Simulation summary

crystal	case	functional	d(I_ads–Ru_surf), shortest [angstrom]	I–H bond length in the adsorbate [angstrom]
HI on EtCp-precovered Ru(0001) (1.9 EtCp/nm²)	1.59 nm² cell	rev-vdW-DF2	2.71	1.79